First-principles data

Q: What does GGA-PBEsol give for Nb<sub>5</sub>Te<sub>4</sub> (space group #87)?
A: The formation energy is -0.42 eV/atom.

Task: estimate the DFT-LDA result for Y6GaBCPb (space group P4mm).
Answer: formation energy -0.48 eV/atom